We ran rVV10 on Hf2MnFeIr2Al2 (space group P-4m2) and found that its orbital moment of the most magnetic element is 0.076 μB, its Poisson's ratio (Hill average) is 0.308, its longitudinal speed of sound in a polycrystal is 4.958 km/s, its transverse speed of sound in a polycrystal is 2.610 km/s and its elastic Debye temperature is 351.1 K.

We ran r2SCAN on Sn2Zn3Se2Te3 (space group Imm2) and found that its energy of formation is -0.28 eV/atom.